DFT results

crystal & case & functional & remark & result \\
\hline
Σ3 (111)[1-10] symmetric tilt grain boundary in rock-salt HfN & - & LAK + Landauer transport & the same calculation in r2SCAN missed its lab check on pure metals' clean boundaries & specific resistance 0.819 fΩ m²; mean electron reflection probability 49.1 %; Landauer conductance per area 0.5999 ×10¹⁵ S/m² \\
the Σ43 (335)[1-10] symmetric tilt grain boundary in bcc W & - & LAK + Landauer transport & the same calculation in r2SCAN missed its lab check & specific resistance 1.30 fΩ m²; mean electron reflection probability 48.5 %; Landauer conductance per area 0.3747 ×10¹⁵ S/m² \\
bcc W(110)/melt-quenched WO$_2$/bcc W(110) junction with a WO$_2$ thickness of about 7 Å & lowest-energy structure of 3 small-cell samples, stack written from bottom to top, close-packed directions parallel & r²SCAN + Landauer transport & this method missed its lab check on sharp joins of pure metals; a learned potential made the glass; the film has reacted with the leads & specific resistance 11.6 fΩ m²; mean electron reflection probability 90.3 %; Landauer conductance per area 0.07806 ×10¹⁵ S/m² \\
the fcc Rh(111) / C11b WSi2(110) junction & listed from the bottom up, matched at 3:1 surface cells, strained by up to 1.7%, close-packed rows parallel & PBEsol with spin–orbit coupling + Landauer transport & the same calculation in r2SCAN missed its lab check on sharp joins of pure metals; an idealized interface; sensitive to the cell, as the crystal has few channels & specific resistance 9.99 fΩ m²; mean electron reflection probability (incident from the lower Rh) 96.7 %; mean electron reflection probability (incident from the upper WSi2) 47.2 %; Landauer conductance per area 0.07205 ×10¹⁵ S/m² \\